Simulation summary

Formula  System  Functional  Remark  ⁶⁷Zn quadrupolar coupling constant C_Q [MHz]
amorphous InGaZnO4 quenched at 3 K/ps  Zn atom (bonded to 4 O at 1.90 to 2.10 Å), defect-free, melt-quenched sample 3  HSE06 on r2SCAN geometries  such values missed their lab check; a learned potential made the glass  25.8